Task: estimate the r2SCAN result for PtIn$_{6}$Ga$_{2}$O$_{8}$(111) surface [Fm$\bar{3}$m, no. 225] (3 O termination above In$_{3}$Ga).
Answer: displacement of surface oxygen atoms away from the middle of the slab -0.06 Å

Task: estimate the r2SCAN+rVV10 result for Y$_{4}$N$_{3}$(01$\bar{1}$11) surface [R$\bar{3}$m, no. 166] (Y termination above N).
Answer: displacement of surface yttrium atoms away from the middle of the slab 0.02 Å